When an atomically thin sheet of S₂Sc₆Se₃Te₄ is calculated with HSE03 (remark: doubtful: it includes the strain energy of another functional's geometry), the mixing energy relative to isostructural Sc₂SeTe₂ and Sc₂SeS₂ sheets is 27.23 meV atom⁻¹.